{"formula": "RuCuBe2", "sg": "P4/mmm", "xc": "r2SCAN", "D_calc [g/cc]": 7.52, "cohesive energy per atom [eV atom⁻¹]": 4.75, "DOS at EF [per eV per atom]": 0.291}
{"formula": "LaNi2Ge2", "sg": "I4/mmm", "xc": "r2SCAN+rVV10", "D_calc [g/cc]": 7.79, "signed distance to the hull of all other phases (positive above) [meV per atom]": -26, "cohesive energy per atom [eV atom⁻¹]": 5.15, "DOS at EF [per eV per atom]": 0.78}
{"formula": "IrPY", "sg": "P-6m2, No. 187", "xc": "PBE", "D_calc [g/cc]": 9.09, "signed distance to the hull of all other phases (positive above) [meV per atom]": 52, "cohesive energy per atom [eV atom⁻¹]": 6.16, "DOS at EF [per eV per atom]": 0.69}
{"formula": "Al2HgO4", "sg": "Fd-3m, No. 227", "xc": "r2SCAN", "D_calc [g/cc]": 6.99, "signed distance to the hull of all other phases (positive above) [meV per atom]": 102, "cohesive energy per atom [eV atom⁻¹]": 5.09}